With DFT-PBEsol, we obtain for TaMo3N4(10-10) [P-3m1, trigonal] (12.3 Å slab) a density of states N(E) averaged over approximately EF ± 0.2 eV of 0.464 states/eV per atom. Calculations on IrNiGeSi [Pmn2_1, orthorhombic] with DFT-PBE yield a density of states N(E) averaged over approximately EF ± 0.2 eV of 0.191 states/eV per atom. With MACE-MPA-0 (machine-learned potential), we obtain for cubic GaSb a V/N of 30 Å³/atom. With DFT-PBEsol, we obtain for ordered Sc0.5Al0.5N(110) [P4/mmm, tetragonal] (8.6 Å slab) an electron affinity (EA) of 2.4 eV.